Calculated properties

Ge on Al's site next to O on N's site in wurtzite AlN (P63mc) (charge +1, spin 1/2, about Cs symmetry, nucleus: Al with 1 O at 1.84 Å and 3 N at 1.86 to 1.89 Å, 3.3 Å from the atom with the most spin) was studied in HSE (remark: this charge is never the stable one; the isotropic part lacks core polarization), where its smallest-magnitude principal component of A(²⁷Al) equals -3.36 MHz, its intermediate-magnitude principal component of A(²⁷Al) equals -4.70 MHz and its largest-magnitude principal value of the ²⁷Al hyperfine tensor equals -5.57 MHz.
An O atom (bonded to 4 Zn; 3.72 Å from the defect) at an O vacancy holding two H (charge 0; as two H on metals; the missing O was bonded to 4 Zn; nearest metals Zn at 2.0 Å, Zn at 2.1 Å, Zn at 2.4 Å, Zn at 2.8 Å and Zn at 2.9 Å) in amorphous Ga-Zn-O with Ga:Zn = 1:5 was studied in HSE06 on r2SCAN geometries (remark: such values missed their lab check; a learned potential made the glass; includes a lasting rearrangement of the glass), where its ¹⁷O quadrupole coupling constant (C_Q) equals -2.47 MHz.